## cobalt monogermanide (CoGe) (space group Pm-3m), (1 1 0) slab, 10.2 Å film
AM05 results
remark: doubtful: it includes the strain energy of another functional's geometry
γ_surf: 0.85 J m-2

## β-sodium aluminate, (0 1 0) slab, 3.5 Å film
AM05 results
CBM depth below vacuum: 2.50 eV

## NbSeTe (space group P3m1), neutral Nb interstitial, 36-atom cell
LDA results
D(E) averaged from about 0.4 eV below to about 0.4 eV above EF: 0.567 states/eV per atom

## InGaAl4N6 (space group Cm), neutral Al monovacancy (site 1 of 4), 24-atom cell, from the pure elements
r2SCAN+D3(BJ) results
remark: doubtful: it includes the strain energy of another functional's geometry
defect formation enthalpy ΔHf: 9.72 eV

## YScN2 (space group C2/m), (0 1 0) slab, 8.3 Å film
PBEsol results
average nearest-neighbor distance ⟨dNN⟩: 2.176 Å
distance between the top and bottom atomic planes of the slab: 6.589 Å
min. internuclear distance: 2.047 Å

## Mg2SnSiN4 (space group I-4)
PBE results
static relative permittivity: 9.6

## HfTaTi2O8 (space group C2/m)
LAK results
net magnetic moment μ: 0.08 μ_B/atom

## BaSr3H6N2Se12 (space group P-6)
r2SCAN results
remark: doubtful: the cell and its end members may not have kept one structure
mixing enthalpy with respect to P-62m Ba2H3NSe6 and P-62m Sr2H3NSe6: 2.089 meV/atom

## arsenolamprite (arsenic), sheet, 2 layers
LDA results
CBM depth below vacuum: 4.30 eV

## gamma-InSe (space group R3m), sheet, 1 layer
LDA results
VBM depth below vacuum: 6.22 eV

## Co2Ge (space group Pnma), As substituting for Ge, 12.5% As
PBEsol results
D(E) averaged from about 0.4 eV below to about 0.4 eV above EF: 1.044 states/eV per atom
spin polarization ratio near the Fermi energy: -14.73 %
cell spin magnetic moment: 5.479 Bohr magnetons
maximum site-projected spin moment: 0.511 Bohr magnetons

## hafnium nitride (HfN) (space group I4/mmm), neutral Hf monovacancy, under -1% of biaxial strain in the (001) plane, 32-atom cell, Hf-rich
PBE results
remark: doubtful: it includes the strain energy of another functional's geometry
defect formation enthalpy ΔHf: 1.65 eV

## AgCoAl (space group I4mm), (1 1 0) slab, 8.2 Å film
r2SCAN results
γ_surf: 1.70 J m-2

## ditungsten boride (W2B) (space group I4/mcm), W-site Ta, 1 in 16
r2SCAN results
lattice parameter a: 5.572 Å
length of lattice vector c: 4.769 Å
mean distance between the dopant and its 15 nearest neighbours: 2.779 Å
change in average atomic volume: 0.616 %

## LiBaBi (space group P-62m)
PBE results
lattice parameter a: 8.384 Å
length of lattice vector c: 5.074 Å

## BaAg2TiSe4 (space group I222), (0 0 1) slab, 12.6 Å film
LDA results
remark: doubtful: it includes the strain energy of another functional's geometry
γ_surf: 0.42 J m-2

## Hf3ZrO8 (space group Pmm2), O-site N (site 6 of 6), 1 in 16
PBEsol results
cell spin magnetic moment: 1 Bohr magnetons
maximum site-projected spin moment: 0.529 Bohr magnetons

## nickel (Ni), (1 1 0) slab, 11.0 Å film
PBEsol results
γ_surf: 2.71 J m-2
expt.: Ni (Fm-3m): mean surface energy = 2.28 J/m² (solid-vapor surface)

## HfTiO4 (space group P21212), (010) surface, 10.1 Å film
PBEsol results
VBM depth below vacuum: 6.78 eV

## In2CS (space group R3m), (11-20) surface, 7.7 Å film
PBE results
calculated minimum direct band gap: 0.654 eV

## Zr4C3N (space group R-3m), Zr-site Hf (next to 6 C), 6.25% Hf
PBE results
lattice parameter a: 3.313 Å
length of lattice vector c: 32.41 Å
mean distance between the dopant and its 6 nearest neighbours: 2.344 Å
change in average atomic volume: -0.258 %

## YScInN3 (space group Imm2), (0 1 0) slab, 7.0 Å film
r2SCAN results
calculated minimum direct band gap: 1.816 eV

## A-type gadolinia, (0001) slab, 11.7 Å film
PET-OMat-S+D3(BJ) (machine-learned potential) results
γ_surf: 1.06 J m-2

## Zr4WC5 (space group R-3m), neutral C monovacancy (site 3 of 3), 30-atom cell
r2SCAN results
D(E) averaged from about 0.4 eV below to about 0.4 eV above EF: 0.196 states/eV per atom

## Cd5HgSe5Te (space group P3m1), neutral Te-on-Se antisite defect (site 5 of 5), 36-atom cell, from the pure elements
PBEsol results
defect formation enthalpy ΔHf: 0.45 eV

## Mg6SeSTe4 (space group C2/m)
PBEsol results
average volume per atom: 23.4 Å^3/atom

## In2Ga4Se3S3 (space group Cm)
r2SCAN+D3(BJ) results
average volume per atom: 24.6 Å^3/atom

## CaHfSi2 (space group Amm2), (0 1 0) slab, 10.0 Å film
PBEsol results
vacuum work function: 3.18 eV

## HfTiS2Se2 (space group P2/m), sheet, 2 layers
PBEsol results
remark: doubtful
D(E) averaged from about 0.2 eV below to about 0.2 eV above EF: 0.115 states/eV per atom

## ZrTiO4 (space group P2/c), V substituting for Zr, 1 in 6
PBEsol results
cell spin magnetic moment: 1 Bohr magnetons

## sodium hydroxide (NaOH) (space group Pbcm), neutral H monovacancy, 24-atom cell
PBEsol+D3(BJ) results
cell spin magnetic moment: 1 Bohr magnetons
maximum site-projected spin moment: 0.808 Bohr magnetons

## Cd3SeTe2 (space group C2)
r2SCAN results
lattice parameter a: 7.607 Å
b-axis lattice constant: 4.527 Å
length of lattice vector c: 10.26 Å